DFT results

We ran PBEsol+D3 on In2GaBSb2P2 [Pmm2] (remark: doubtful: it includes the strain energy of another functional's geometry) and found that its energy of mixing from In2GaBSb4 and In2GaBP4 in the Pmm2 structure is 73.57 meV/atom. We ran GGA-PBEsol on RhAlCu4 [P4/mmm] (remark: without LO-TO splitting) and found that its highest zone-center phonon frequency is 313 cm⁻¹. When Nb₃Co₂In₃ [P6̄2m, hexagonal] is calculated with PET-OMat-S (machine-learned potential), the formation energy is -0.01 eV per atom. When Zr₄CdSiC₂ [P6̄m2, hexagonal] (with the lattice vectors of Zr₄InSiC₂) is calculated with HSE, the computed band gap is 0.00 eV.